A Cu_Ni center (site 1 of 3) in Ni5AuAgIn5 intermetallic in Cm, monoclinic (substituted fraction x = 1/15) was studied in DFT (r2SCAN), where its mean density of states in a window of roughly ±0.4 eV centred on EF equals 0.468 states/eV per atom. A V_Y⁰ center (site 1 of 2) in YHBrI in P-6m2, hexagonal (supercell of 32 atoms) was studied in r2SCAN+D3(BJ), where its total spin magnetic moment of the cell equals 0.936 Bohr magnetons and its maximum local spin moment equals 0.105 Bohr magnetons. Within r2SCAN+SOC, a Ca_Sr center in SrPt4Ga2Al intermetallic in R-3m, rhombohedral (substituted fraction x = 1/4) is found to have a mean density of states in a window of roughly ±0.4 eV centred on EF of 0.351 states/eV per atom. Ba2TiMoO6 in I4/mmm was studied in DFT (r2SCAN), where its unit-cell parameter a equals 5.684 Å and its c-axis length equals 8.026 Å.